Simulation summary

DFT (r2SCAN) run on Ba2ScTaO6 (space group #123), -3.6% biaxial strain in the (001) plane, other dimensions held (remark: doubtful) finished: harmonic average of the effective mass of holes over crystal directions = 1.604 mₑ
PBE+U run on Cu2InScO4 (space group P2/m), on the lattice of Cu2InAlO4 (remark: doubtful) finished: harmonic average of the effective mass of holes over crystal directions = 2.815 mₑ